## lanthanum zirconate pyrochlore, ε_[001] = +1.5%, uniaxial
DFT-PBE results
effective mass of electrons: 1.01 m₀

## Li4NaF5 (space group I4/mmm, tetragonal), strained +1.12% in shear between [001] and [100]
PBE+D4 results
effective mass of electrons: 0.85 m₀

## 6H-silicon carbide (space group P6_3mc, hexagonal), (0001) biaxial strain, ε = +1.5%
DFT-PBEsol results
effective mass of electrons: 0.45 m₀
experimental value: unstrained SiC (6H, P63mc): electron mass 0.69 m_e

## PbCaZrHfO6 (space group F-43m, cubic)
DFT-PBE results
effective mass of electrons: 0.39 m₀

## CdZn4Te5 (space group I-4m2, tetragonal), ε_[001] = -0.5%, uniaxial
DFT (LDA) results
effective mass of electrons: 0.08 m₀

## WMo3O12 (space group Pm, monoclinic)
DFT-PBEsol results
effective mass of electrons: 0.85 m₀

## Y2Sc3InN6 (space group C2/m, monoclinic)
DFT (LDA) results
effective mass of electrons: 0.30 m₀

## t-selenium, strained +2.25% in shear between [1-100] and [0001]
PBE+D3(BJ) results
effective mass of electrons: 0.09 m₀